Calculated properties

InBP2 (R3m, #160)
functional: PET-OMat-S (machine-learned potential)
C44: 47.00 GPa

sodium tantalum niobium oxide (Na2TaNbO6) (Fm-3m, #225)
functional: GGA-PBEsol
remark: doubtful
harmonic mean of the directional hole effective masses: 1.617 mₑ

MoSSe (P3m1), sheet, 1 layer
functional: SCAN
remark: doubtful
electron affinity (EA): 3.68 eV

cadmium zinc selenide (Cd4ZnSe5) (I-4m2, #119)
functional: GGA-PBEsol
remark: doubtful
static dielectric constant: 12.1

indium aluminum nitride (InAlN2) (R3m, #160), (11-20) surface plane, slab thickness = 10.0 Å
functional: DFT-LDA
computed electronic band gap: 0.80 eV
measured: Al0.5In0.5N (alloy, wurtzite, P63mc): optical gap 2.56 eV (film, sputtered on sapphire, degenerate n-type 10^20-10^21 cm-3, Burstein-Moss shifted)

α-Si3N4 (P31c), Al substituting for Si (site 1 of 2), 1 in 12
functional: PBE0
computed HOMO-LUMO energy gap ΔEHL: 0.000 eV

Si2CGe (R3m), B substituting for C, 1 in 7
functional: GGA-PBEsol
remark: doubtful
substitutional energy: -1.30 eV

Ta3Nb3W2 (Pmmm)
functional: optB88-vdW
E_form: -0.03 eV atom⁻¹